Computed values

| formula | system | theory | remark | result |
|---|---|---|---|---|
| In-Ga-Zn oxide (amorphous, 2:1:1 metal atomic ratio) | In atom (neighbours O at 2.11, 2.13, 2.16, 2.18 and 2.34 Å; nearest metal Zn at 2.96 Å; 2.08 Å from the defect) with the most spin in its sphere at an O vacancy (charge +1; the missing O was bonded to 3 In and 1 Zn; nearest metals In at 2.1 Å, Zn at 2.2 Å, In at 2.2 Å, In at 2.6 Å and Ga at 3.3 Å) | LAK on r2SCAN geometries | a learned potential made the glass; it may ionize in a larger cell; this form is never the stable one in HSE06 | site-projected s spin magnetisation (PAW sphere) 0.056 electrons; p-orbital spin population in the atom's PAW sphere 0.041 electrons; l = 2 spin population in the atom's PAW augmentation sphere 0.007 electrons |
| Rh-rich anti-phase boundary on the (1 0 0) plane with translation vector 1/2[1 -1 1] in RhAl (CsCl structure) | - | PBEsol + Landauer transport | the same calculation in r2SCAN missed its lab check on pure metals' clean boundaries | RA 5.05 fΩ m²; 1 − T̄ (T̄ = mean electron transmission probability) 70.8 %; area-normalised Landauer conductance, G/A 0.1403 ×10¹⁵ S/m² |
| *CH3C(C)OH → *CH2C(C)OH + *H over Cu(111) | - | harmonic transition-state theory on r2SCAN+rVV10//rev-vdW-DF2 | the same calculation in rev-vdW-DF2 missed its lab check on barriers | log10 k_fwd (s⁻¹) at 200 °C -3.2; log10 k_fwd (s⁻¹) at 300 °C -0.4; log10 k_fwd (s⁻¹) at 400 °C 1.5; log10 of the reverse rate constant in s⁻¹ at 300 °C, per site at unit coverages 7.6 |
| V_O+2H complex in a-InGaZnO4 | site-averaged value | HSE06 + transition-state theory with r2SCAN prefactors | a learned potential made the glass; not checked against measurements | log10 k_hop(100 °C) in s⁻¹, minimum-Ea H migration between metal cations, defect charge 0 3.0; log10 k_hop(250 °C) in s⁻¹, minimum-Ea H migration between metal cations, defect charge 0 5.9; log10 k_hop(400 °C) in s⁻¹, minimum-Ea H migration between metal cations, defect charge 0 7.5 |
| the fifth intermediate in the aqueous cleavage of the Si-N bond of Si(NH2)2F-NH2 (a cluster model of silicon nitride) by water (helped by H3PO4) | 3 further explicit waters, etchant at 1 mol/L, associative path; at this point: adduct | ωB97M-V/SMD//B3LYP-D4 | - | WBI(Si–N_leaving) 0.46; IAO-derived charge of the silicon center 1.82 e; partial charge on the leaving nitrogen from intrinsic atomic orbital analysis -0.76 e |
| β-Si3N4 | substitutional H on the N site, 1 × 10²⁰ cm⁻³ uncharged defects, N sublattice (2c, on the C3 axis), H displaced from the ideal site on relaxation, orientation-averaged | r2SCAN + T-matrix and Boltzmann transport | this method missed its lab check; this method makes the pure crystal's conductivity far too high; a defect's relative effect may be much too large; rough, as an atom is too loosely held to be harmonic | phonon thermal conductivity degradation (T = 300 K) 63 % |
| m-HfO2 | N–vacancy defect pair (N_O–V_O), minimum-energy configuration at every charge state | r²SCAN | not checked against measurements | defect relaxation volume for q = 0 0.5 Å^3 |
| monoclinic P21/c Hf0.5Zr0.5O2 with 12.5% cation-site In doping and 3.12% of O sites vacant for charge compensation | no applied stress, one SQS realization with cell contents Hf14Zr14In4O62 | HSE | not checked against measurements | direction-averaged optical permittivity 4.29 |